Simulation summary

bare Mo(110), MoO2Cl2 adsorbed on a full inhibitor layer of N,N-dimethylaniline (bound by PhNMe2 → C8H10N* + ½ H2; 2.0 per nm²), 1.54 nm² cell / r2SCAN+rVV10 / shortest O–Mo distance between the molecule and the surface (O in the molecule, Mo in the surface) 2.07 Å / min. d(Mo···Mo) between adsorbate and surface 2.51 Å / vertical position of the precursor's Mo atom relative to the topmost non-hydrogen atom of the unperturbed layer, positive above -1.8 Å / net Bader charge of the adsorbed molecule -2.49 e